DFT results

According to rVV10, TiS2 [P63/mmc] (-1% uniaxial strain along [0001]) has a lowest zone-centre optic mode frequency (negative when imaginary) of 26.27 1/cm.
At the PET-OMat-S (machine-learned potential) level, BaSrMo2O6 [P4/mmm] shows a cell volume per atom of 13.8 A^3/atom.
According to MACE-MPA-0 (machine-learned potential), Pb2TlNbO6 [Amm2] (remark: without LO-TO splitting) has a highest-frequency Γ mode without LO–TO splitting of 744 1/cm.
At the PBEsol level, wurtzite magnesium selenide [P63mc] shows an E_form of -1.22 eV/atom. In experiments on MgSe (phase not stated), the formation enthalpy is -272.9 kJ/mol.
At the LDA level, NiAl2 [Immm] shows a DOS within ~0.2 eV of EF of 0.259 states/eV per atom and a mean carrier speed at the Fermi energy of 7.799 10⁵ m/s.
According to LDA, PbFCl [F-43m] has a lowest zone-centre optic mode frequency (negative when imaginary) of 56.01 1/cm, an average electronic part of the relative permittivity of 4.213, a long-wavelength index of refraction (isotropic average) of 2.053 and a signed birefringence (nε − nω) of 0.000. Experimentally, PbFCl (matlockite, P4/nmm) has a refractive index of 2.1 (at 589 nm).
According to PBEsol, B2NP [Cm] has a calculated band-gap energy of 0.00 eV.
At the r2SCAN level, Sn5Ge3 [P-43m] shows a cell volume per atom of 30.4 A^3/atom.
At the PBEsol level, ordered Ge0.375Si0.625 [P3m1] ((0001)-plane biaxial strain: -1.5%) shows a lowest zone-centre optic mode frequency (negative when imaginary) of 60.89 1/cm.
At the r²SCAN+rVV10 level, Re2SSeTe2 [P3m1] (on the lattice of W2SSeTe2) shows a mean nearest-neighbour (NN) spacing of 2.539 Å and an average distance from the Re site to its 6 nearest neighbors of 2.588 Å.
According to r2SCAN, InAl2N3 [P3m1] (remark: without LO-TO splitting) has a highest-frequency Γ mode without LO–TO splitting of 801 1/cm.
At the PBE0@PBE level, BaCaYTaO6 [F-43m] shows a calculated band-gap energy of 5.90 eV.
At the SevenNet-l3i5 (machine-learned potential) level, Cr2HfCN2 [I4/mmm] (remark: not the ground state) shows a lowest zone-centre optic mode frequency (negative when imaginary) of 112.9 1/cm.
According to PW91, Cs2S3 (dicesium trisulfide) [Cmc21] (strained +1.8% in shear between [010] and [001]) has a conduction-band effective mass of 0.68 m0.
According to LDA, Cd3ZnSeTe3 [R3m] (at 0.5 GPa) has a conduction-band effective mass of 0.06 m0.
At the r2SCAN level, ZrTiCN [P4/mmm] shows a Debye temperature ΘD from the average sound velocity of 816.3 K.